First-principles data

Q: What does PW6B95-D3(BJ)//ωB97X-D3(BJ) give for the pre-reaction complex of the gas-phase protolysis RuClF(CO)3 + HF → RuF2(CO)3 + HCl (singlet) (remark: not checked against measurements)?
A: The enthalpy at 298 K with respect to the infinitely separated reactants is -80.6 kJ mol⁻¹.

Q: What does PW6B95-D3(BJ)//ωB97X-D3(BJ) give for the reactant complex of the gas-phase protolysis Si(CH3)3(N(CH3)2) + CH3CH2OH → Si(CH3)2(N(CH3)2)(OCH2CH3) + CH4 (singlet) (remark: not checked against measurements)?
A: The enthalpy at 298 K with respect to the infinitely separated reactants is -25.6 kJ mol⁻¹.

Task: estimate the PW6B95-D3(BJ)//ωB97X-D3(BJ) result for the precursor complex in the gas-phase ligand metathesis of TaH(CH3)3Cl with BH3 giving TaH2(CH3)3 and BH2Cl (singlet) (remark: not checked against measurements).
Answer: enthalpy at 298 K with respect to the infinitely separated reactants -195.6 kJ mol⁻¹

Task: estimate the ωB97M-V//ωB97X-D3(BJ) result for an oxidative-addition intermediate for Ni(CO)3(g) + PH3(g) → NiH(PH2)(CO)3(g) (singlet, with both the old and the new bonds) (remark: not checked against measurements).
Answer: enthalpy at 298 K with respect to the infinitely separated reactants -15.9 kJ mol⁻¹

Q: What does PBE0-D3(BJ)//ωB97X-D3(BJ) give for the reactant complex of the gas-phase abstraction Rh(EtCp)(cod) + CH3 → Rh(cyclo[C(CH2CH2)CHCHCHCH])(cod) + CH4 (doublet; cod: 1,5-cyclooctadiene) (remark: not checked against measurements)?
A: The enthalpy at 298 K with respect to the infinitely separated reactants is -4.1 kJ mol⁻¹.

Task: estimate the PW6B95-D3(BJ)//ωB97X-D3(BJ) result for an intermediate of the gas-phase protolysis TaI5 + HN(CH3)2 → Ta(N(CH3)2)I4 + HI (singlet, whose only reacting bonds are the old H-N and the new Ta-N) (remark: not checked against measurements).
Answer: enthalpy at 298 K with respect to the infinitely separated reactants 11.6 kJ mol⁻¹

Q: What does PBE0-D3(BJ)//ωB97X-D3(BJ) give for the product complex for the gas-phase ligand-exchange reaction WOF4 + GeH4 → WH(O)F3 + GeH3F (singlet) (remark: not checked against measurements)?
A: The enthalpy at 298 K with respect to the infinitely separated reactants is 39.4 kJ mol⁻¹.

Q: What does PW6B95-D3(BJ)//ωB97X-D3(BJ) give for the pre-reaction complex of the gas-phase protolysis ZrF4 + H2O2 → Zr(OOH)F3 + HF (singlet) (remark: not checked against measurements)?
A: The enthalpy at 298 K with respect to the infinitely separated reactants is -62.7 kJ mol⁻¹.

Task: estimate the r2SCAN-D4//ωB97X-D3(BJ) result for the pre-reaction complex of the gas-phase protolysis Ta(NH2)2I3 + NH3 → Ta(NH2)3I2 + HI (singlet) (remark: not checked against measurements).
Answer: enthalpy at 298 K with respect to the infinitely separated reactants -100.5 kJ mol⁻¹

Task: estimate the r2SCAN-D4//ωB97X-D3(BJ) result for the reactant complex of the gas-phase addition Mo((CH3)3CN)2(N(CH3)2)2 + CH3OH → Mo((CH3)3CNH)((CH3)3CN)(N(CH3)2)2(CH3O) (singlet) (remark: not checked against measurements).
Answer: enthalpy at 298 K with respect to the infinitely separated reactants -29.1 kJ mol⁻¹

Task: estimate the ωB97M-V//ωB97X-D3(BJ) result for the pre-reaction complex of the gas-phase protolysis MoO2(CH3O)Cl + CH3OH → MoO2(CH3O)2 + HCl (singlet) (remark: not checked against measurements).
Answer: enthalpy at 298 K with respect to the infinitely separated reactants -45.9 kJ mol⁻¹

Task: estimate the ωB97M-V//ωB97X-D3(BJ) result for the exit-channel complex of the protolysis MoH(O)2Br(g) + H2(g) → MoH2(O)2(g) + HBr(g) (singlet) (remark: not checked against measurements).
Answer: enthalpy at 298 K with respect to the infinitely separated reactants 105.1 kJ mol⁻¹